r²SCAN run on vanadium aluminum boride (V3AlB4) in Pmmm, No. 47 finished: slope of ln(magnetic moment) vs. ln(volume) = 3.33, bulk modulus = 232 GPa
r2SCAN+U run on CaMn(PO4)2 in P-3 finished: valence-band effective DOS at room temperature = 1.4e+20 cm⁻³, valence-band separation E_v1 − E_v2 within the VBM spin channel = 0.29 eV, energy distance to the opposite-spin VBM = 0.05 eV
r2SCAN shifted to the HSE06 gap run on hexagonal NiSe in P63/mmc finished: calculated absorption onset energy minus bandgap = 0.61 eV, absorption threshold for vertical transitions at α = 10 μm⁻¹ = 1.84 eV, linear absorption coefficient (direct transitions, 589 nm) = 32 per μm, η_max of an ideal 0.5 μm thick solar cell (direct transitions only) = 16.0 %
r²SCAN run on Pd5In intermetallic in P-62m, No. 189 finished: compression modulus = 169 GPa
r²SCAN run on SrAgAu2Zn in I-4m2 finished: product of resistivity and electron mean free path along the least favourable axis = 14.9 ×10⁻¹⁶ Ω m²
r2SCAN+rVV10 run on BFO4Pb3 in Pbcm, No. 57 finished: O 2p orbital occupancy per atom = 4.9, mean energy of the filled oxygen 2p states measured from the valence band edge = -3.02 eV, F 2p orbital occupancy per atom = 5.6, mean energy of the filled fluorine 2p states measured from the valence band edge = -3.27 eV
HSE06 run on AtBrEu in Pnma, No. 62 finished: calculated electronic band gap = 3.1 eV
r²SCAN run on Ca2YZn9 intermetallic in R-3m, No. 166 finished: imaginary part of the interband dielectric function at 0.5 eV = 80, imaginary part of the interband dielectric function at 0.75 eV = 41, imaginary part of the interband dielectric function at 1 eV = 41, imaginary part of the interband dielectric function at 1.25 eV = 41, imaginary part of the interband dielectric function at 1.5 eV = 29, imaginary part of the interband dielectric function at 2 eV = 15